Computed values

1. cubic PdAl (P213), [110], [001] shear strain component = +0.75%: DFT-PBEsol (remark: without LO-TO splitting) highest optical phonon frequency at Γ 345 cm^-1
2. CsBaBr3 (I4/mcm): HISS theoretical smallest valence-to-conduction band gap at the same k-point 5.889 eV
3. monoclinic BaCa3Zn4Ge4 (C2/m), uniaxial ε_[001] = -2.4%, ε_⊥ = 0: DFT (r2SCAN) (remark: without LO-TO splitting) highest optical phonon frequency at Γ 252 cm^-1
4. monoclinic Li3AlGa2O6 (C2/m): PBEsol+D3(BJ) theoretical band gap E_g 4.47 eV
5. B3 SrTe: RPA@r²SCAN heat of formation -1.67 eV/atom
6. ZrTe (P4/nmm), +2.4% biaxial strain in the (001) plane: optB88-vdW theoretical band gap E_g 0.00 eV
7. tetragonal ZrSi3C4 (P-4m2): TASK electron effective mass 0.34 m_e
8. KNaTiWN4 (I-4): DFT-PBEsol harmonic mean of the directional hole effective masses 1.242 m_e, G_VRH 30.07 GPa, Hill-averaged Young's modulus 77.13 GPa, C11 119.4 GPa, C12 31.80 GPa, C13 41.87 GPa
9. rhombohedral SnBiTe3 (R-3): DFT (LDA) frequency of the lowest Γ-point optical mode (negative values denote imaginary frequencies) 31.08 cm^-1
10. cubic Cs2LiSb (F-43m): DFT-PBEsol (remark: without LO-TO splitting) highest optical phonon frequency at Γ 159 cm^-1
11. tetragonal K5LiO2Po (P4/mmm): DFT-PBEsol compression modulus 21 GPa
12. tetragonal Sc3Ti3Ru2Al4 (I4/mmm): PET-MAD-S 1.6 (machine-learned potential) mean atomic volume 16.8 A^3/atom
13. tetragonal Ga5P2Sb3 (I-4m2): PET-MAD-S 1.6 (machine-learned potential) (remark: without LO-TO splitting) highest optical phonon frequency at Γ 338 cm^-1
14. tetragonal TiFeNiSi2 (I-4m2): DFT-PBEsol (remark: without LO-TO splitting) highest optical phonon frequency at Γ 556 cm^-1
15. tetragonal Zr2PdSb3 (P-4m2): DFT (r2SCAN) frequency of the lowest Γ-point optical mode (negative values denote imaginary frequencies) 60.69 cm^-1
16. rhombohedral SrMg2As2O8 (R-3): hybrid DFT (HSE06) electron effective mass 0.41 m_e
17. orthorhombic Ca2Zn4SiGe3 (Amm2): PET-MAD-S 1.6 (machine-learned potential) highest Γ-point phonon frequency of the simulation cell 345.4 cm^-1
18. monoclinic CaTl2I4 (C2/m), uniaxial strain ∥ [010]: -1.2%: evGW0@PBEsol theoretical smallest valence-to-conduction band gap at the same k-point 4.090 eV
19. tetragonal Co2Ni3Ag (P4/mmm), +1.5% biaxial strain parallel to (001): EAM (force field) elastic strain energy 1.557 meV per atom, mean biaxial stress (tension positive) 1.294 GPa
20. rhombohedral GaAl3BAs5 (R3m), -0.75% biaxial strain parallel to (0001): DFT-PBEsol (remark: without LO-TO splitting) highest optical phonon frequency at Γ 633 cm^-1
21. tetragonal Hf5TiSn2 (I4/mmm): hybrid DFT (HSE06) theoretical band gap E_g 0.00 eV
22. Cu2HgPbS4 (I-42m), at 4 GPa: DFT-PBEsol (remark: without LO-TO splitting) highest optical phonon frequency at Γ 317 cm^-1
23. orthorhombic Ba2Hg3Ga (Pmm2): HISS frequency of the lowest Γ-point optical mode (negative values denote imaginary frequencies) 46.44 cm^-1
24. orthorhombic BiNbO4 (Pbcn): DFT (r2SCAN) frequency of the lowest Γ-point optical mode (negative values denote imaginary frequencies) -50.83 cm^-1, mean high-frequency relative permittivity 5.740, long-wavelength refractive index n_∞ averaged over polarisation directions 2.396
25. β-TiBr3 (P63/mcm), P = 1 GPa: DFT (LDA) highest spin moment of any atom 0.000 μ_B
26. MgC2 (P42/mnm): r²SCAN+rVV10 a-axis lattice constant 3.930 Å, cell length c 4.911 Å, theoretical density 2.116 g/cm3, mean NN distance 1.549 Å [lab value: a = 3.92, c = 5.02 Å (tetragonal), density 2.1 g/cm³ (tetragonal)]
27. RuLiO3 (Pmmm), on the lattice of RuAgO3: r²SCAN+rVV10 near-Fermi-level density of states (DOS, window half-width ≈ 0.2 eV) 0.690 states/eV per atom
28. hexagonal LaNiBi (P63/mmc): DFT-PBEsol mean atomic volume 24.1 A^3/atom
29. tetragonal CaRuRhAs2 (I-4m2): optB88-vdW mean atomic volume 18.8 A^3/atom
30. zinc-blende MgSe, +3% biaxial strain parallel to (001), zero out-of-plane strain: DFT (LDA) ε_s 7.6
31. rhombohedral AlBN2 (R3m), uniaxial strain ∥ [0001]: +0.8%: DFT-PBEsol elastic strain energy 1.020 meV per atom, uniaxial stress (tension positive) 5.077 GPa
32. monoclinic Sb2SSeTe (P21/m): vdW-DF-cx (remark: doubtful: it includes the strain energy of another functional's geometry) heat of formation -0.24 eV/atom